First-principles data

Task: estimate the PBEsol on HSE06 geometries result for Ca on Al's site next to Ti on Al's site in wurtzite AlN (P63mc) (charge -1, spin 1/2, about Cs symmetry, nucleus: N with 3 Al at 1.86 to 1.87 Å and 1 Ti at 2.05 Å, 2.05 Å from the atom with the most spin) (remark: the sign means little, as η is near 1).
Answer: quadrupole coupling eQVzz/h of ¹⁴N 0.32 MHz